ωB97X-D3(BJ) run on gas-phase abstraction Ir(acac)3 + H → Ir(CH3C(O)CHC(CH2)O)(acac)2 + H2, acac: acetylacetonate finished: entropy of activation at 298 K and 1 bar (doublet pathway, from separated reactants) = -87.1 J/(mol K), ZPE contribution to ΔH‡ relative to the separated reactants on the doublet surface = -6.3 kJ mol⁻¹
ωB97X-D3(BJ) run on the gas-phase silylation VCl4 + SiHCl3 → V(SiCl3)Cl3 + HCl (remark: spin-contaminated) finished: entropy of activation at 298 K and 1 bar (doublet pathway, from separated reactants) = -151.2 J/(mol K), ZPE contribution to ΔH‡ relative to the separated reactants on the doublet surface = -8.7 kJ mol⁻¹
ωB97X-D3(BJ) run on the gas-phase silylation Ni(dmap)2 + Si2H6 → Ni(SiH3)(dmap) + SiH3OCH(CH2N(CH3)2)(CH3), dmap: 1-dimethylamino-2-propoxide (remark: spin-contaminated) finished: activation entropy ΔS‡ at 298 K and 1 bar for the singlet pathway from isolated reactants = -189.8 J/(mol K), ZPE contribution to ΔH‡ relative to the separated reactants on the singlet surface = 9.5 kJ mol⁻¹
ωB97X-D3(BJ) run on exchange reaction GeCl₄(g) + In(CH₃)₃(g) → GeCl₃CH₃(g) + In(CH₃)₂Cl(g) finished: activation entropy ΔS‡ at 298 K and 1 bar for the singlet pathway from isolated reactants = -189.8 J/(mol K), ZPE contribution to ΔH‡ relative to the separated reactants on the singlet surface = 7.6 kJ mol⁻¹
ωB97X-D3(BJ) run on the gas-phase abstraction Cu(P(CH3)3)Cp + H → Cu(P(CH2)(CH3)2)Cp + H2 finished: entropy of activation at 298 K and 1 bar (doublet pathway, from separated reactants) = -90.1 J/(mol K), ZPE contribution to ΔH‡ relative to the separated reactants on the doublet surface = -6.1 kJ mol⁻¹
ωB97X-D3(BJ) run on gas-phase oxygen transfer Rh(hfac)(CO) + N2O → RhO(hfac)(CO) + N2, hfac: hexafluoroacetylacetonate finished: activation entropy ΔS‡ at 298 K and 1 bar for the singlet pathway from isolated reactants = -139.6 J/(mol K), ZPE contribution to ΔH‡ relative to the separated reactants on the singlet surface = -5.8 kJ mol⁻¹
ωB97X-D3(BJ) run on exchange reaction WH₃(O)Cl(g) + SiH₄(g) → WH₄(O)(g) + SiH₃Cl(g) finished: activation entropy ΔS‡ at 298 K and 1 bar for the singlet pathway from isolated reactants = -149.6 J/(mol K), ZPE contribution to ΔH‡ relative to the separated reactants on the singlet surface = 9.0 kJ mol⁻¹
ωB97X-D3(BJ) run on the gas-phase oxidative addition WCp2 + GeH4 → WH(GeH3)Cp2 (remark: spin-contaminated) finished: activation entropy ΔS‡ at 298 K and 1 bar for the singlet pathway from isolated reactants = -126.5 J/(mol K), ZPE contribution to ΔH‡ relative to the separated reactants on the singlet surface = 2.5 kJ mol⁻¹
ωB97X-D3(BJ) run on MoOCl₃ + HCOOH → MoO(HCOO)Cl₂ + HCl (gas-phase protonolysis) finished: entropy of activation at 298 K and 1 bar (doublet pathway, from separated reactants) = -189.6 J/(mol K), ZPE contribution to ΔH‡ relative to the separated reactants on the doublet surface = -5.7 kJ mol⁻¹
ωB97X-D3(BJ) run on gas-phase oxidative-addition pathway from RuCl₂(CO)₂ + CH₃OH to RuH(CH₃O)Cl₂(CO)₂ finished: activation entropy ΔS‡ at 298 K and 1 bar for the singlet pathway from isolated reactants = -169.7 J/(mol K), ZPE contribution to ΔH‡ relative to the separated reactants on the singlet surface = -6.5 kJ mol⁻¹
ωB97X-D3(BJ) run on the gas-phase ligand exchange NbH3F2 + SiH4 → NbH4F + SiH3F finished: activation entropy ΔS‡ at 298 K and 1 bar for the singlet pathway from isolated reactants = -150.3 J/(mol K), ZPE contribution to ΔH‡ relative to the separated reactants on the singlet surface = 12.2 kJ mol⁻¹
ωB97X-D3(BJ) run on gas-phase oxidative-addition pathway from IrH(CO)₃ + SiH₂Cl₂ to IrH(SiH₂Cl)Cl(CO)₃ finished: activation entropy ΔS‡ at 298 K and 1 bar for the singlet pathway from isolated reactants = -182.8 J/(mol K), ZPE contribution to ΔH‡ relative to the separated reactants on the singlet surface = 5.2 kJ mol⁻¹